First-principles data

cubic diamond (carbon), S-S pair (S_C–S_C), charge +1, spin 1/2, about C2h symmetry, nucleus: S with 3 C at 1.67 to 1.73 Å and 1 S at 1.70 Å, part of the defect and with the most spin, mean of 2 alike
functional: HSE
quadrupole coupling eQVzz/h of ³³S: 11.3 MHz
field-gradient asymmetry η: 0.51
net spin on the atom (in its Voronoi cell): 0.210 electrons
net s spin on the atom (in its PAW sphere): -0.001 electrons
net p spin on the atom (in its PAW sphere): 0.036 electrons
net d spin on the atom (in its PAW sphere): 0.127 electrons

MgO (Fm-3m), S on O's site, charge +1, spin 1/2, about D2h symmetry, nucleus: S with 6 Mg at 2.31 to 2.33 Å, part of the defect and with the most spin
functional: PBEsol on HSE06 geometries
quadrupole coupling eQVzz/h of ³³S: -25.9 MHz
net spin on the atom (in its Voronoi cell): 0.344 electrons

monoclinic hafnium oxide, S-S pair (S_O–S_O), charge +1, spin 1/2, on the O site with 3 Hf at a mean 2.08 Å and the O site with 3 Hf at a mean 2.08 Å, about C1 symmetry, nucleus: S with 3 Hf at 2.42 to 2.60 Å, 1 S at 2.54 Å and 4 O at 2.60 to 2.78 Å, part of the defect and with the most spin
functional: PBEsol on HSE06 geometries
remark: this charge is never the stable one
quadrupole coupling eQVzz/h of ³³S: -22.2 MHz
net spin on the atom (in its Voronoi cell): 0.425 electrons

HfZrO4 (Pc), S on O's site, polar orthorhombic phase, Hf and Zr in alternate (001) planes, charge +3, spin 1/2, on the O site with 2 Hf and 1 Zr at a mean 2.11 Å, about C1 symmetry, nucleus: S with 1 O at 1.64 Å, 1 Zr at 2.46 Å and 3 Hf at 2.51 to 3.03 Å, part of the defect and with the most spin
functional: HSE
remark: this charge is never the stable one
quadrupole coupling eQVzz/h of ³³S: 48.5 MHz
field-gradient asymmetry η: 0.72
net spin on the atom (in its Voronoi cell): 0.444 electrons
net s spin on the atom (in its PAW sphere): 0.027 electrons
net p spin on the atom (in its PAW sphere): 0.270 electrons
net d spin on the atom (in its PAW sphere): 0.019 electrons